Computed values

Formula, Case, Functional, Breaking ruthenium–nitrogen bond distance [Å], Breaking-bond Ru-N MBO, Breaking hydrogen–nitrogen bond distance [Å], Breaking-bond H-N MBO, Interatomic distance R(Ru-N) of the incipient bond [Å], Mayer bond order (MBO) of the Ru–N bond being formed
transition state of the gas-phase protolysis Ru(Me-amd)2(CO)2 + HN(CH3)2 → Ru(N(CH3)2)(Me-amd)(CO)2 + HMe-amd, "singlet path; HMe-amd: N,N'-dimethylacetamidine, Me-amd: N,N'-dimethylacetamidinate", ωB97X-D3(BJ), 2.16, 0.42, 1.35, 0.46, 2.10, 0.55